Computed values

MoTa2 in P-3m1, no. 164, (10-10) surface plane, 11.9-Å-thick slab by HSE06 hybrid DFT (remark: doubtful: it includes the strain energy of another functional's geometry) -> surface energy γ 3.0 J m⁻²